BaLaCuS3 (P21/m) by LAK -> calculated energy gap 1.18 eV
calcium lead selenide (CaPb2Se3) (#71) by SevenNet-0 (machine-learned potential) -> formation energy per atom -1.05 eV per atom
HfSnTe4 (P3m1), 2 + 2 superlattice by r²SCAN -> formation energy per atom -0.56 eV per atom
Al2SnBi2 intermetallic (#139) by PBEsol -> 589 nm reflectivity 81.63 %, n(589 nm) 1.846, k at 589 nm 5.665, n(193 nm) 0.360, k at 193 nm 2.055